DFT results

## CsHg5Cl11 [C2/m, #12], (110) surface, Cl-terminated, with Cl and Hg beneath, from the bulk band edges
r²SCAN+rVV10 results
electron affinity: 4.30 eV

## CuAlSeS [I212121], (011) surface, ending in Cu over S, from the bulk band edges
HSE06 results
electron affinity: 3.38 eV

## double perovskite Ba2InSbO6, (100) surface, InSbO4-terminated, with O beneath, from the bulk band edges
HSE06 results
electron affinity: 4.02 eV

## rutile GeO2 [P42/mnm, #136], (210) surface, O-terminated, with O, Ge and O beneath, from the bulk band edges
r2SCAN results
electron affinity: 6.24 eV

## C10H8N14Zn [P-1, #2], (001) surface, H-terminated, with N beneath, from the bulk band edges
HSE06 results
electron affinity: 2.27 eV

## Ba2VS4 [P21/m, #11], (10-1) surface, Ba-terminated, with S beneath, from the bulk band edges
r²SCAN+rVV10 results
electron affinity: 2.76 eV

## Mg3PtO2(BO3)2 [C2/m, #12], (100) surface, O-terminated, with Mg, O and B beneath, from the bulk band edges
r2SCAN results
electron affinity: 3.90 eV

## ZnBe3Te4 [P-43m, #215], (100) surface, terminated by half a plane of Be, with 2 Te beneath, from the bulk band edges
HSE06 results
electron affinity: 2.73 eV

## BS2 [P21/c, #14], (001) surface, BS2-terminated, with BS2 beneath, from the bulk band edges
r²SCAN+rVV10 results
electron affinity: 3.49 eV

## GaCrTeO6 [P42nm], (101) surface, ending in O over Ga, from the bulk band edges
r²SCAN+U results
electron affinity: 4.63 eV

## celestite (SrSO4), (001) surface, O-terminated, with O and Sr beneath, from the bulk band edges
r2SCAN results
electron affinity: 0.83 eV

## SrBi2Ta2O9 [Aea2, #41], (010) surface, SrO-terminated, with 2 O beneath, from the bulk band edges
HSE06 results
electron affinity: 0.70 eV
observed: SrBi2Ta2O9 (Cmc21): electron affinity = 3.4 eV (film, XPS)

## Si2BP [I-42d, #122], (101) surface, Si-terminated, with P beneath, from the bulk band edges
HSE06 results
electron affinity: 4.12 eV

## K3OCl [Pnma, #62], (010) surface, K-terminated, with O beneath, from the bulk band edges
HSE06 results
electron affinity: 0.61 eV

## MgMnSe2 [P-4m2], (100) surface, ending in MnSe over MgSe, from the bulk band edges
HSE06 results
electron affinity: 3.27 eV

## Ga7AlAs8 [F-43m], (110) surface, ending in Ga3AlAs4 over Ga4As4, from the bulk band edges
HSE06 results
electron affinity: 3.89 eV

## BaSrAuAs [F-43m, #216], (111) surface, terminated by half a plane of Au, with Sr beneath, from the bulk band edges
r²SCAN+rVV10 results
electron affinity: 2.65 eV

## cubic antiperovskite Sr3BiN, (100) surface, terminated by half a plane of Sr2N, with SrBi beneath, from the bulk band edges
HSE06 results
electron affinity: 1.25 eV

## C4H14Br4N2Pb [P-1, #2], (-111) surface, Br-terminated, with HBr beneath, from the bulk band edges
HSE06 results
electron affinity: 3.04 eV

## Al2TiO5 [Cmc21], (110) surface, ending in 2 O over O, from the bulk band edges
HSE06 results
electron affinity: 3.02 eV

## BaAgScSe2S [Cmcm, #63], (130) surface, Ag-terminated, with BaS beneath, from the bulk band edges
r2SCAN results
electron affinity: 3.01 eV

## SrBON [P21/c, #14], (10-2) surface, O-terminated, with B beneath, from the bulk band edges
HSE06 results
electron affinity: 0.62 eV

## AgSbTeO6 [P-31c], (0001) surface, ending in half a plane of Ag over 3 O, from the bulk band edges
HSE06 results
electron affinity: 4.83 eV

## BaMg2O3 [Immm, #71], (001) surface, Mg-terminated, with O beneath, from the bulk band edges
HSE06 results
electron affinity: 0.33 eV